GGA-PBEsol predicts that the band of the rock of CH3 bonded to N (mixed with the antisymmetric deformation of CH3 bonded to N; the 2nd highest in wavenumber of 4 such; one mode per cell) at the reacting site after the step O-SiMe3* + SiH(NMe2)3 → O-SiH(NMe2)2* + SiMe3(NMe2) (earlier: SiMe3(NMe2) binds at O-H and loses NMe2 as HNMe2) on OH-terminated α-cristobalite SiO<sub>2</sub>(101) with 4.9 single Si-OH groups per nm² (1.6 nm² cell) (remark: not checked against measurements; the product may have lower forms) has an I<sub>IR</sub> per cell (E ⊥ surface) of 74 km/mol.